TiSiGe (space group Amm2) (-0.75% biaxial strain in the (010) plane) was studied in HISS, where its density of states within about 0.2 eV of the Fermi level equals 0.159 states/eV per atom, its energy relative to the unstrained cell equals 1.544 meV/atom and its mean in-plane stress, positive in tension equals -2.284 GPa. V3MoC4 (space group P4/mmm) (on the lattice of V3CrC4) was studied in LDA, where its density of states within about 0.2 eV of the Fermi level equals 0.502 states/eV per atom. Sc2ZnSb4 (space group P-4m2) (+1.6% biaxial strain in the (001) plane, other dimensions held) was studied in vdW-DF2 (remark: doubtful: the k-mesh, or the interpolation on it, may be too coarse), where its density of states within about 0.2 eV of the Fermi level equals 0.435 states/eV per atom. Zr2MnIr2RuAl2 (space group P-4m2) was studied in r²SCAN, where its density of states within about 0.2 eV of the Fermi level equals 0.535 states/eV per atom, its spin polarisation near the Fermi level equals -46.53 % and its largest spin moment on one atom equals 3.687 μB. CaNiN (space group P4/mmm) was studied in r²SCAN, where its density of states within about 0.2 eV of the Fermi level equals 0.480 states/eV per atom and its mean Fermi velocity equals 4.754 10⁵ m/s. Si4CN3 (space group Cmmm) was studied in GGA-PBEsol, where its density of states within about 0.2 eV of the Fermi level equals 0.241 states/eV per atom. Sn2Si4GeC (space group Pm) (at 1.5 GPa) was studied in HSE, where its density of states within about 0.2 eV of the Fermi level equals 0.036 states/eV per atom. In2GaP2As (space group Immm) (at 20 GPa) was studied in MS2, where its density of states within about 0.2 eV of the Fermi level equals 0.411 states/eV per atom. Mg4CuGa (space group I422) (at 4 GPa) was studied in r²SCAN, where its density of states within about 0.2 eV of the Fermi level equals 0.333 states/eV per atom. Within r²SCAN, Ta3W4 (space group R3m) is found to have a density of states within about 0.2 eV of the Fermi level of 0.586 states/eV per atom. Ti2Nb2MoNi (space group P4mm) was studied in LDA, where its density of states within about 0.2 eV of the Fermi level equals 1.104 states/eV per atom. Within GGA-PBEsol, CaFeAuSi2 (space group I-4m2) (remark: not the ground state) is found to have a density of states within about 0.2 eV of the Fermi level of 0.743 states/eV per atom, a spin polarisation near the Fermi level of -24.92 % and a largest spin moment on one atom of 1.659 μB. Within r²SCAN, MnNi3S4 (space group P-43m) is found to have a density of states within about 0.2 eV of the Fermi level of 0.509 states/eV per atom. Within rSCAN, FeRh3Al2 (space group P4/mmm) (-2.4% biaxial strain in the (001) plane, other dimensions held) is found to have a density of states within about 0.2 eV of the Fermi level of 0.356 states/eV per atom, a spin polarisation near the Fermi level of -41.77 % and a largest spin moment on one atom of 3.462 μB. Within WC, In3LaAs2 (space group P-3m1) is found to have a density of states within about 0.2 eV of the Fermi level of 0.528 states/eV per atom. Co8NiAg (space group P3m1) (+3% biaxial strain in the (11-20) plane, other dimensions held) was studied in GGA-PBEsol, where its density of states within about 0.2 eV of the Fermi level equals 0.846 states/eV per atom, its spin polarisation near the Fermi level equals -62.75 %, its largest spin moment on one atom equals 1.714 μB, its energy relative to the unstrained cell equals 26.48 meV/atom and its mean in-plane stress, positive in tension equals 12.14 GPa.